Computed values

When a Si atom (in C8H11O2Si; bonded to 2 O and C, and to O of the surface) of the adsorbed product of the step O-H* + SiPh(OMe)3 → O-SiPh(OMe)2* + MeOH on OH-terminated α-cristobalite SiO2(101) bearing 4.9 single Si–OH groups per square nanometer (surface concentration Γ = 0.61 nm⁻²) is calculated with HSE06 ΔSCF on r2SCAN+rVV10 geometries (remark: its lab check passed, but had no case like this; the product may have lower forms), the EB(Si 2p3/2) (adsorbate-free surface E_vac = 0, calibrated to one experimental line) is 107.94 eV and the Si 2p3/2 BE shift from the substrate signal is -0.75 eV.

When a Si atom (in SiH3; bonded to 3 H, and to O of the surface) of reacted trisilylamine (split into SiH3 (on O) and H6NSi2 (on Hf)) on pristine (-111) facet of m-HfO2 (surface concentration Γ = 0.76 nm⁻²) is calculated with PBEsol ΔSCF on r2SCAN+rVV10 geometries (remark: its lab check passed, but had no case like this; other products may be lower), the EB(Si 2p3/2) (adsorbate-free surface E_vac = 0, calibrated to one experimental line) is 106.55 eV.

We ran RPBE ΔSCF on r2SCAN+rVV10 geometries on a Si atom (bonded to H and 3 N) of intact adsorbed SiH(NMe2)3 on clean NiAl(110) (surface concentration Γ = 1.08 nm⁻²) (remark: its lab check passed, but had no case like this; at best metastable, as a reacted form is lower; the hole is probably overscreened in this small cell) and found that its Si 2p3/2 BE (vs. EF, one-point calibration to experiment) is 102.15 eV.

We ran RPBE ΔSCF on r2SCAN+rVV10 geometries on a surface Si atom (bonded to 3 Co and 2 Si, and to N of the adsorbate; level with the adsorbate-free surface's top heavy atom; one of 2 alike) beside intact adsorbed SiH2(NMe2)2 on pristine CoSi2(111) terminated by a complete Si–Co–Si triple layer (surface concentration Γ = 0.91 nm⁻²) (remark: its lab check passed, but had no case like this; partly dissociated, with a bond stretched by over 18%) and found that its Si 2p3/2 BE (vs. EF, one-point calibration to experiment) is 99.55 eV and its Si 2p3/2 BE shift from the substrate signal is 0.06 eV.

When a surface Si atom (bonded to 3 Si, and to O of the adsorbate; 0.4 Å below the adsorbate-free surface's top heavy atom) beside reacted Mo(CO)6 (split into C5MoO5 (on Si) and CO (on Si)) on bare Si(100), with buckled dimers (p(2×2)) (coverage 0.85 per nm²) is calculated with r2SCAN ΔSCF on r2SCAN+rVV10 geometries (remark: its lab check passed, but had no case like this; other products may be lower), the EB(Si 2p3/2) (adsorbate-free surface E_vac = 0, calibrated to one experimental line) is 105.22 eV, the Si 2p3/2 BE shift from the substrate signal is 0.98 eV, the initial-state Si 2p3/2 chemical shift referenced to the substrate signal is 0.89 eV and the final-state contribution to the Si 2p3/2 core-level shift relative to the substrate peak is 0.09 eV.

When a Si atom (bonded to 4 O) of gaseous tetraethoxysilane (Si(OEt)4) (isolated molecule) is calculated with PBEsol ΔSCF on r2SCAN+rVV10 geometries, the Si 2p3/2 BE (vs. E_vac, one-point calibration to experiment) is 107.36 eV and the Si 2p3/2 CLS relative to Si coordinated to 4 H in an isolated SiH4 molecule is 0.26 eV.

We ran r2SCAN ΔSCF on r2SCAN+rVV10 geometries on a Si atom (bonded to N and 3 C) of intact adsorbed SiMe3(NMe2) on (0001) face of ruthenium with 25% of its hcp hollows filled by oxygen in a 2×2 superstructure (surface concentration Γ = 0.99 nm⁻²) (remark: its lab check passed, but had no case like this; the hole is probably overscreened in this small cell) and found that its Si 2p3/2 BE (vs. EF, one-point calibration to experiment) is 100.66 eV.

When a surface Si atom (bonded to 4 N, and to O of the adsorbate; 1.7 Å below the adsorbate-free surface's top heavy atom) beside intact adsorbed O3 on a-Si3N4 with 4.3 NH2 sites and 4.3 NH sites per nm² of surface (surface concentration Γ = 0.86 nm⁻²) is calculated with PBEsol ΔSCF on r2SCAN+rVV10 geometries (remark: its lab check passed, but had no case like this; one small patch, and a learned potential made the glass; the surface is metastable, as it has a lower form; at best metastable, as a reacted form is lower), the EB(Si 2p3/2) (adsorbate-free surface E_vac = 0, calibrated to one experimental line) is 105.46 eV and the Si 2p3/2 BE shift from the substrate signal is 0.35 eV.